Computed values

crystal & case & method & remark & length of the diffusive jump over the energy barrier [angstrom] & maximum host-atom displacement between the endpoints of the migration step [angstrom] & migration energy E$_{m}$ for that individual jump from its shallower side, computed with coarser settings [eV] & ΔE‡ for that one hop from the deeper to the shallower site (coarser settings) [eV] \\
\hline
TiSi$_{2}$O$_{6}$ with an amorphous structure & one CH4 molecule, at one cell's bottleneck, in a ring of 3 Ti, 4 Si and 7 O atoms, centred 2.17 Å from the nearest atom of the undisturbed glass, closest contact H to O 2.09 Å & r²SCAN+rVV10 & a learned potential made the glass & 5.2 & 0.5 & 1.46 & 1.61 \\
Y$_{2}$O$_{3}$ with an amorphous structure & one He atom, at one cell's bottleneck, in a ring of 3 Y and 3 O atoms, centred 1.92 Å from the nearest atom of the undisturbed glass, closest contact He to O 2.08 Å & r²SCAN+rVV10 & a learned potential made the glass; bonds of the glass change & 3.0 & 1.0 & 0.14 & 0.72 \\
Na$_{2}$Si$_{2}$O$_{5}$ with an amorphous structure & one H2O molecule, at one cell's bottleneck, in a ring of 4 Na, 2 Si and 6 O atoms, centred 1.45 Å from the nearest atom of the undisturbed glass, closest contact H to O 1.53 Å & r²SCAN+rVV10 & a learned potential made the glass; bonds of the glass change; for the intact gas, which may also react with the glass; a lower path may be missing & 3.2 & 1.6 & 0.33 & 0.67 \\
SnO$_{2}$ with an amorphous structure & one triplet O2 molecule, at one cell's bottleneck, in a ring of 5 Sn and 5 O atoms, centred 1.64 Å from the nearest atom of the undisturbed glass, closest contact O to O 2.04 Å & r²SCAN+rVV10 & a learned potential made the glass; the search can miss sites where the gas takes an electron or reacts; the gas is partly an ion, which semilocal DFT favours; some of the gas's spin passes to the glass; a lower path may be missing & 4.0 & 1.1 & 0.44 & 2.64 \\
amorphous GeSe2 & one H2O molecule, at one cell's bottleneck, in a ring of 10 Ge and 10 Se atoms, centred 2.46 Å from the nearest atom of the undisturbed glass, closest contact H to Se 2.33 Å & r²SCAN+rVV10 & a learned potential made the glass; one of the path's saddles is unconfirmed, so the barrier may be too low & 3.2 & 0.4 & 0.06 & 0.43 \\
amorphous GeS2 & one Ne atom, at one cell's bottleneck, in a ring of 9 Ge and 9 S atoms, centred 2.63 Å from the nearest atom of the undisturbed glass, closest contact Ne to S 2.94 Å & r²SCAN+rVV10 & a learned potential made the glass & 4.8 & 0.2 & 0.08 & 0.20 \\